Calculated properties

1. rhombohedral Sr<sub>2</sub>Hg<sub>4</sub>TlIn (space group R-3m), [0001] axis strained uniaxially by -2.4%: PBE average volume per atom 29 Å³/atom
2. monoclinic Ge<sub>2</sub>SiN<sub>4</sub> (space group Pm), under +1.2% shear between [001] and [010]: PBE electron band mass 0.35 m_0
3. tetragonal Sr<sub>3</sub>HfTi<sub>2</sub>O<sub>9</sub> (space group P4/mmm), [001] axis strained uniaxially by -2.4%: r2SCAN (remark: doubtful) reciprocal of the direction-averaged inverse hole effective mass 1.242 m_0
4. orthorhombic Al<sub>2</sub>PAs (space group Pmn2<sub>1</sub>), +0.8% (001) biaxial strain: PBEsol elastic strain energy 1.433 meV per atom, mean biaxial stress (tension positive) 1.363 GPa